First-principles data

formula & space group & method & DOS asymmetry about the Fermi level (excess of states just below over just above) [%] & electronic density of states N(E) just above or just below E$_F$, whichever is smaller [per eV per atom] \\
\hline
NTi$_3$ & Cmmm, #65 & DFT-r2SCAN & 20 & 0.48 \\
W2ReSi & P42/mmc & DFT-r2SCAN & -7 & 0.43 \\